Computed values

r2SCAN+rVV10 predicts that one Ar atom in Y2Si2O7 with an amorphous structure (most favorable site in one cell, center to nearest glass atom 2.52 Å before insertion, shortest contact after insertion 2.70 Å for Ar–O, no thermal motion) (remark: a learned potential made the glass) has an ω_harm of the guest (highest mode, fixed host) of 200 1/cm, a rigid-host harmonic frequency ω of guest mode 2 (in descending order of frequency) of 160 1/cm and a 3rd highest harmonic normal-mode frequency of the gas species with the glass network fixed of 90 1/cm. r2SCAN+rVV10 gives one Kr atom in Ga2O3 with an amorphous structure (most favorable site in one cell, center to nearest glass atom 0.7 Å before insertion, shortest contact after insertion 2.74 Å for Kr–O, no thermal motion) (remark: a learned potential made the glass; bonds of the glass change) an ω_harm of the guest (highest mode, fixed host) of 170 1/cm, a rigid-host harmonic frequency ω of guest mode 2 (in descending order of frequency) of 140 1/cm and a 3rd highest harmonic normal-mode frequency of the gas species with the glass network fixed of 70 1/cm. r2SCAN+rVV10 predicts that one Kr atom in MgAl2O4 with an amorphous structure (most favorable site in one cell, center to nearest glass atom 0.26 Å before insertion, shortest contact after insertion 2.60 Å for Kr–Mg, no thermal motion) (remark: a learned potential made the glass; bonds of the glass change) has an ω_harm of the guest (highest mode, fixed host) of 190 1/cm, a rigid-host harmonic frequency ω of guest mode 2 (in descending order of frequency) of 150 1/cm and a 3rd highest harmonic normal-mode frequency of the gas species with the glass network fixed of 100 1/cm.